Q: What does DFT-LDA give for fluorite-type PtSn₂ [#225]?
A: The DOS near E_F (about ±0.4 eV) is 0.378 states/eV per atom.

Task: estimate the HSE06 hybrid DFT result for the neutral Ba vacancy (V_Ba) in orthorhombic BaNi₂Cu₃ [#63] (24-atom cell).
Answer: DOS near E_F (about ±0.4 eV) 0.376 states/eV per atom